Q: What does Boltzmann equation in PET-MAD, on a structure that the potential relaxed and DFT didn't give for yttrium orthovanadate (space group I4$_1$/amd) (temperature: 300, grain: 20)?
A: The orientationally averaged lattice thermal conductivity κ$_{lat}$ with grain-boundary scattering (d = 20 nm, T = 300 K, ML potential, BTE) is 4.41 W/m-K.

Task: estimate the Boltzmann equation in PET-MAD, on a structure that the potential relaxed and DFT didn't result for Ca$_2$Ti$_3$O$_8$ (space group C2/m) (temperature: 300, grain: 20).
Answer: orientationally averaged lattice thermal conductivity κ$_{lat}$ with grain-boundary scattering (d = 20 nm, T = 300 K, ML potential, BTE) 2.37 W/m-K

Task: estimate the Boltzmann equation in PET-MAD, on a structure that the potential relaxed and DFT didn't result for AlN (space group P63mc) (temperature: 300, grain: 20).
Answer: orientationally averaged lattice thermal conductivity κ$_{lat}$ with grain-boundary scattering (d = 20 nm, T = 300 K, ML potential, BTE) 36.02 W/m-K

Task: estimate the Boltzmann equation in PET-MAD, on a structure that the potential relaxed and DFT didn't result for CuAl$_3$As$_2$Se$_2$ (space group P$\bar{4}$m2) (temperature: 300, grain: 20).
Answer: orientationally averaged lattice thermal conductivity κ$_{lat}$ with grain-boundary scattering (d = 20 nm, T = 300 K, ML potential, BTE) 2.78 W/m-K

Q: What does Boltzmann equation in PET-MAD, on a structure that the potential relaxed and DFT didn't give for WTe$_3$O$_{12}$ (space group P$\bar{1}$) (temperature: 300, grain: 20)?
A: The orientationally averaged lattice thermal conductivity κ$_{lat}$ with grain-boundary scattering (d = 20 nm, T = 300 K, ML potential, BTE) is 8.57 W/m-K.

Q: What does Boltzmann equation in PET-OMat, on a structure that the potential relaxed and DFT didn't give for monoclinic neodymium niobate (temperature: 300, grain: 20)?
A: The orientationally averaged lattice thermal conductivity κ$_{lat}$ with grain-boundary scattering (d = 20 nm, T = 300 K, ML potential, BTE) is 2.33 W/m-K.

Task: estimate the Boltzmann equation in PET-MAD, on a structure that the potential relaxed and DFT didn't result for CuAl$_3$As$_2$Te$_2$ (space group P$\bar{4}$m2) (temperature: 300, grain: 20).
Answer: orientationally averaged lattice thermal conductivity κ$_{lat}$ with grain-boundary scattering (d = 20 nm, T = 300 K, ML potential, BTE) 3.20 W/m-K

Task: estimate the Boltzmann equation in PET-MAD, on a structure that the potential relaxed and DFT didn't result for GeO2 (space group P42/mnm) (temperature: 300, grain: 20).
Answer: orientationally averaged lattice thermal conductivity κ$_{lat}$ with grain-boundary scattering (d = 20 nm, T = 300 K, ML potential, BTE) 14.17 W/m-K